{"compound": "RhIrPt2", "space_group": "P4mm, #99", "method": "DFT-r2SCAN", "reflectivity at 450 nm [%]": 75, "reflectivity at 550 nm [%]": 77, "reflectivity at 633 nm [%]": 79, "reflectivity at 650 nm [%]": 79}
{"compound": "LaNi4In", "space_group": "Cmmm, #65", "method": "DFT-r2SCAN", "reflectivity at 450 nm [%]": 52, "reflectivity at 550 nm [%]": 60, "reflectivity at 633 nm [%]": 64, "reflectivity at 650 nm [%]": 64}
{"compound": "SrCuGa4", "space_group": "Cmcm, #63", "method": "DFT-r2SCAN", "reflectivity at 450 nm [%]": 69, "reflectivity at 550 nm [%]": 73, "reflectivity at 633 nm [%]": 74, "reflectivity at 650 nm [%]": 74}
{"compound": "Mg2Co5SiB2", "space_group": "P4/mbm, #127", "method": "DFT-r2SCAN", "reflectivity at 450 nm [%]": 44, "reflectivity at 550 nm [%]": 49, "reflectivity at 633 nm [%]": 49, "reflectivity at 650 nm [%]": 49}
{"compound": "Rh2CuZn", "space_group": "C2/m, #12", "method": "DFT-r2SCAN", "reflectivity at 450 nm [%]": 59, "reflectivity at 550 nm [%]": 66, "reflectivity at 633 nm [%]": 68, "reflectivity at 650 nm [%]": 69}
{"compound": "Y6P2NS3", "space_group": "C2/m, #12", "method": "DFT-r2SCAN", "reflectivity at 450 nm [%]": 21, "reflectivity at 550 nm [%]": 8, "reflectivity at 633 nm [%]": 21, "reflectivity at 650 nm [%]": 30}
{"compound": "ScGe2", "space_group": "Cmcm", "method": "DFT-r2SCAN", "reflectivity at 450 nm [%]": 52, "reflectivity at 550 nm [%]": 51, "reflectivity at 633 nm [%]": 58, "reflectivity at 650 nm [%]": 59}
{"compound": "NiCu15", "space_group": "P-6m2", "method": "DFT-r2SCAN", "reflectivity at 450 nm [%]": 61, "reflectivity at 550 nm [%]": 66, "reflectivity at 633 nm [%]": 69, "reflectivity at 650 nm [%]": 69}
{"compound": "La2Pt3AuSn4", "space_group": "P-4m2, #115", "method": "DFT-r2SCAN", "reflectivity at 450 nm [%]": 39, "reflectivity at 550 nm [%]": 51, "reflectivity at 633 nm [%]": 51, "reflectivity at 650 nm [%]": 51}
{"compound": "Y3Al4Si6", "space_group": "P-3m1, #164", "method": "DFT-r2SCAN", "reflectivity at 450 nm [%]": 48, "reflectivity at 550 nm [%]": 47, "reflectivity at 633 nm [%]": 48, "reflectivity at 650 nm [%]": 48}
{"compound": "ordered GeTe0.5Se0.5", "space_group": "Pm, #6", "method": "r2SCAN+rVV10", "reflectivity at 450 nm [%]": 61, "reflectivity at 550 nm [%]": 64, "reflectivity at 633 nm [%]": 63, "reflectivity at 650 nm [%]": 63}
{"compound": "ZrPd", "space_group": "Pmma", "method": "DFT-r2SCAN", "reflectivity at 450 nm [%]": 39, "reflectivity at 550 nm [%]": 48, "reflectivity at 633 nm [%]": 58, "reflectivity at 650 nm [%]": 59}